Calculated properties

ReNb2S2Se4 [#156] by r2SCAN+rVV10 (remark: without LO-TO splitting) → top zone-centre optical mode 377 cm⁻¹
TaNb [#67] by HSEsol (remark: without LO-TO splitting) → top zone-centre optical mode 172 cm⁻¹
GaAl2N3 [#44], +0.75% axial strain in the [001] direction by DFT (PBEsol) (remark: without LO-TO splitting) → top zone-centre optical mode 716 cm⁻¹
AgH [P63/mmc] by r2SCAN meta-GGA (remark: without LO-TO splitting) → top zone-centre optical mode 1005 cm⁻¹
Al2GeS [I-42d], -1.5% biaxial strain in the (110) plane, other dimensions held by DFT (PBEsol) (remark: without LO-TO splitting) → top zone-centre optical mode 398 cm⁻¹
KAgTe [#194] by DFT (PBEsol) (remark: without LO-TO splitting) → top zone-centre optical mode 146 cm⁻¹
Mg6Rh2Pd [#164] by MACE-MPA-0 (machine-learned potential) (remark: without LO-TO splitting) → top zone-centre optical mode 303 cm⁻¹
HgCd4SeTe4 [#160] by DFT (PBEsol) (remark: without LO-TO splitting) → top zone-centre optical mode 180 cm⁻¹
In2Ga2N3As [#25], using the In2Al2N3As cell parameters by DFT (PBEsol) (remark: without LO-TO splitting) → top zone-centre optical mode 566 cm⁻¹
SrIrSi [#129] by DFT (PBEsol) (remark: without LO-TO splitting) → top zone-centre optical mode 377 cm⁻¹
LaCu2Sn3 [#191] by DFT-LDA (remark: without LO-TO splitting) → top zone-centre optical mode 198 cm⁻¹
NiZnGaAl [F-43m] by SevenNet-l3i5 (machine-learned potential) (remark: without LO-TO splitting) → top zone-centre optical mode 250 cm⁻¹
FeCuZn6 [#123] by SevenNet-0 (machine-learned potential) (remark: not the ground state; without LO-TO splitting) → top zone-centre optical mode 193 cm⁻¹
SrRuZnH6 [#160], using the SrRuCdH6 cell parameters by r2SCAN meta-GGA (remark: without LO-TO splitting) → top zone-centre optical mode 1904 cm⁻¹
LaNiIn3 [#119] by DFT (PBEsol) (remark: without LO-TO splitting) → top zone-centre optical mode 190 cm⁻¹
NbNiCuIn [#216], using the HfNiCuIn cell parameters by r2SCAN meta-GGA (remark: without LO-TO splitting) → top zone-centre optical mode 171 cm⁻¹
Y2TeS [#160] by DFT-LDA (remark: without LO-TO splitting) → top zone-centre optical mode 325 cm⁻¹
Y2S3 [C2/m], on the lattice of Sc2S3 by r2SCAN meta-GGA (remark: without LO-TO splitting) → top zone-centre optical mode 396 cm⁻¹
SnGe9Si2 [#156] by PET-MAD-S 1.6 (machine-learned potential) (remark: without LO-TO splitting) → top zone-centre optical mode 381 cm⁻¹
Ba2RuRhGe2 [P-4m2], -1% uniaxial strain along [100] by HSE06 hybrid DFT (remark: without LO-TO splitting) → top zone-centre optical mode 276 cm⁻¹
B2 nickel monoaluminide [#221], +2% uniaxial deformation along [110], cell otherwise fixed by DFT-LDA (remark: without LO-TO splitting) → top zone-centre optical mode 310 cm⁻¹
Zn3Cu [#139] by r2SCAN meta-GGA (remark: without LO-TO splitting) → top zone-centre optical mode 212 cm⁻¹
Sr3La4O9 [R32] by r2SCAN meta-GGA (remark: without LO-TO splitting) → top zone-centre optical mode 595 cm⁻¹
Ga5P2As2Sb [R3m], at 6 GPa by r2SCAN meta-GGA (remark: without LO-TO splitting) → top zone-centre optical mode 401 cm⁻¹
A15 Zr3Sn [#223] by DFT (PBEsol) (remark: without LO-TO splitting) → top zone-centre optical mode 232 cm⁻¹
MnRuCoAl [#216] by DFT (PBEsol) (remark: without LO-TO splitting) → top zone-centre optical mode 349 cm⁻¹
LaNiBi2 [#129] by r2SCAN meta-GGA (remark: without LO-TO splitting) → top zone-centre optical mode 160 cm⁻¹
ScAlN2 [#166], at p = 5 GPa by r2SCAN meta-GGA (remark: without LO-TO splitting) → top zone-centre optical mode 719 cm⁻¹
YWO4 [Cmmm], -3% biaxial strain in the (001) plane by DFT (PBEsol) (remark: without LO-TO splitting) → top zone-centre optical mode 851 cm⁻¹
Na2CuBi [#63] by r2SCAN meta-GGA (remark: without LO-TO splitting) → top zone-centre optical mode 223 cm⁻¹
Li2TiI6 [R-3] by rVV10 (remark: without LO-TO splitting) → top zone-centre optical mode 257 cm⁻¹
SnSi5 [#119], +2.4% axial strain in the [110] direction by r2SCAN meta-GGA (remark: without LO-TO splitting) → top zone-centre optical mode 476 cm⁻¹